Simulation summary

## (100) YCuCoP₂ surface in I4̄m2, No. 119, thickness t = 5.8 Å
GGA-PBE results
mean distance to the nearest neighbour: 2.375 Å
distance between the film's outermost nuclei: 4.208 Å
shortest distance between two atoms: 2.212 Å

## (010) Cd₄S₂SeTe surface in Cm, No. 8, thickness t = 10.7 Å
r²SCAN results
mean distance to the nearest neighbour: 2.567 Å
distance between the film's outermost nuclei: 9.631 Å
shortest distance between two atoms: 2.447 Å

## VNbS4 in Cmmm, (010) surface, 8.3 Å film
GGA-PBEsol results
mean distance to the nearest neighbour: 2.278 Å
distance between the film's outermost nuclei: 8.059 Å
shortest distance between two atoms: 2.191 Å

## (112̄0) InGaN₂ surface in R3m, No. 160, thickness t = 10.2 Å
GGA-PBE results
mean distance to the nearest neighbour: 1.980 Å
distance between the film's outermost nuclei: 8.904 Å
shortest distance between two atoms: 1.878 Å

## SnGeO4 in P21/c, (010) surface, 7.0 Å film
GGA-PBE results
mean distance to the nearest neighbour: 1.905 Å
distance between the film's outermost nuclei: 6.741 Å
shortest distance between two atoms: 1.822 Å

## galena (PbS) in Fm-3m, (110) surface, 12.7 Å film
GGA-PBE results
mean distance to the nearest neighbour: 2.778 Å
distance between the film's outermost nuclei: 10.79 Å
shortest distance between two atoms: 2.762 Å

## (100) WHfO₄ surface in Pmn2₁, No. 31, thickness t = 7.6 Å
GGA-PBE results
mean distance to the nearest neighbour: 1.968 Å
distance between the film's outermost nuclei: 6.323 Å
shortest distance between two atoms: 1.873 Å

## (001) TiNiSi₂ surface in Pmmn, No. 59, thickness t = 14.5 Å
GGA-PBEsol results
mean distance to the nearest neighbour: 2.360 Å
distance between the film's outermost nuclei: 12.66 Å
shortest distance between two atoms: 2.282 Å

## TiPtSi2, (010) film, about 13 Å thick (on the ordered crystal's own axes), with Pd for the outermost Pt
GGA-PBE results
mean distance to the nearest neighbour: 2.500 Å
height between the outermost atoms: 11.95 Å
distance from a replaced site to the nearest atom of the rest of the film: 2.433 Å

## Ni2Cu3, (001) film, about 12 Å thick ({110} on the underlying cubic axes), with Ag for the outermost Cu
GGA-PBEsol results
mean distance to the nearest neighbour: 2.465 Å
height between the outermost atoms: 11.62 Å
distance from a replaced site to the nearest atom of the rest of the film: 2.636 Å

## (100) Sc₅InN₆ surface in C2/m, No. 12, thickness t = 9.6 Å
GGA-PBE results
mean distance to the nearest neighbour: 2.138 Å
distance between the film's outermost nuclei: 8.126 Å
shortest distance between two atoms: 2.108 Å

## (101̄0) ZrVC₂ surface in R3̄m, No. 166, thickness t = 4.5 Å
GGA-PBEsol results
mean distance to the nearest neighbour: 2.014 Å
distance between the film's outermost nuclei: 3.860 Å
shortest distance between two atoms: 1.873 Å

## NaLaHfSnO₆ in I4̄, No. 82
r²SCAN results
remark: doubtful
mean distance to the nearest neighbour: 2.147 Å
lattice constant c: 8.183 Å

## MoWTe4 in C2/m, sheet, 1 layer
rVV10 results
mean distance to the nearest neighbour: 2.764 Å
height between the outermost atoms: 3.658 Å
lattice constant a: 3.592 Å
lattice constant b: 6.224 Å

## (001) rutile TiO₂ surface in P4₂/mnm, No. 136, thickness t = 7.3 Å
LDA results
mean distance to the nearest neighbour: 1.849 Å
distance between the film's outermost nuclei: 5.841 Å
shortest distance between two atoms: 1.788 Å

## (010) Ti₂PtNiSi₂ surface in P2₁/m, No. 11, thickness t = 5.6 Å
GGA-PBEsol results
mean distance to the nearest neighbour: 2.378 Å
distance between the film's outermost nuclei: 4.009 Å
shortest distance between two atoms: 2.164 Å

## Ta, film with its surfaces parallel to the (001) planes, thickness of about 10 Å, with substitution of the outermost Ta by Ti
GGA-PBE results
mean distance to the nearest neighbour: 2.812 Å
height between the outermost atoms: 7.986 Å
distance from a replaced site to the nearest atom of the rest of the film: 2.786 Å

## (110) zinc-blende CdO surface, thickness t = 9.1 Å
GGA-PBE results
mean distance to the nearest neighbour: 2.176 Å
distance between the film's outermost nuclei: 7.308 Å
shortest distance between two atoms: 2.107 Å

## (100) SnBi surface in I4̄m2, No. 119, thickness t = 15.5 Å
GGA-PBE results
mean distance to the nearest neighbour: 3.165 Å
distance between the film's outermost nuclei: 12.93 Å
shortest distance between two atoms: 3.151 Å

## (110) Ti₂CuAl surface in Pmmm, No. 47, thickness t = 6.9 Å
r²SCAN results
mean distance to the nearest neighbour: 2.658 Å
distance between the film's outermost nuclei: 4.938 Å
shortest distance between two atoms: 2.644 Å

## HfSnO4 in Pnc2, (010) surface, 4.9 Å film
r²SCAN results
mean distance to the nearest neighbour: 1.961 Å
distance between the film's outermost nuclei: 4.580 Å
shortest distance between two atoms: 1.903 Å

## (010) MgCdZn₂Te₄ surface in Cm, No. 8, thickness t = 8.8 Å
GGA-PBEsol results
mean distance to the nearest neighbour: 2.639 Å
distance between the film's outermost nuclei: 7.277 Å
shortest distance between two atoms: 2.577 Å

## PdNb₂S₆ in C2/m, No. 12, freestanding sheet, 2-layer slab
r2SCAN+D3(BJ) results
mean distance to the nearest neighbour: 2.399 Å
height between the outermost atoms: 9.470 Å
mean spacing of the layers: 5.844 Å

## (100) MgTe₃ surface in P4̄2₁m, No. 113, thickness t = 7.8 Å
GGA-PBEsol results
remark: doubtful: the cells may differ in a second way, such as a distortion that only some of them made, so their differences needn't come from the stated change
mean distance to the nearest neighbour: 2.865 Å
distance between the film's outermost nuclei: 6.137 Å
shortest distance between two atoms: 2.849 Å

## Si₄SeS₇, freestanding sheet
GGA-PBE results
mean distance to the nearest neighbour: 2.159 Å
height between the outermost atoms: 3.234 Å
lattice constant a: 6.030 Å
lattice constant b: 8.096 Å
mean distance from S to its 2 nearest neighbours: 2.154 Å
mean distance from Se to its 2 nearest neighbours: 2.291 Å

## NaNbO3 in R3c, (11-20) surface, 8.2 Å film
GGA-PBEsol results
mean distance to the nearest neighbour: 1.946 Å
distance between the film's outermost nuclei: 8.880 Å
shortest distance between two atoms: 1.735 Å

## (0001) Au₃In₂Ga₄ surface in P3̄m1, No. 164, thickness t = 10.8 Å
GGA-PBEsol results
mean distance to the nearest neighbour: 2.659 Å
distance between the film's outermost nuclei: 8.895 Å
shortest distance between two atoms: 2.604 Å

## (111) K surface in Im3̄m, No. 229, thickness t = 21.2 Å
GGA-PBE results
mean distance to the nearest neighbour: 4.475 Å
distance between the film's outermost nuclei: 19.35 Å
shortest distance between two atoms: 4.438 Å

## (110) HfTiGe₂Si₂ surface in F222, No. 22, thickness t = 8.7 Å
GGA-PBE results
mean distance to the nearest neighbour: 2.588 Å
distance between the film's outermost nuclei: 7.718 Å
shortest distance between two atoms: 2.533 Å

## (001) GeSiO₄ surface in P2₁, No. 4, thickness t = 14.1 Å
GGA-PBEsol results
mean distance to the nearest neighbour: 1.660 Å
distance between the film's outermost nuclei: 13.60 Å
shortest distance between two atoms: 1.630 Å

## (112̄0) Al₂PAs surface in P3m1, No. 156, thickness t = 9.8 Å
LDA results
mean distance to the nearest neighbour: 2.353 Å
distance between the film's outermost nuclei: 8.383 Å
shortest distance between two atoms: 2.292 Å

## (112̄0) Al₂O₃ surface in R3m, No. 160, thickness t = 7.5 Å
r²SCAN results
mean distance to the nearest neighbour: 1.787 Å
distance between the film's outermost nuclei: 7.179 Å
shortest distance between two atoms: 1.696 Å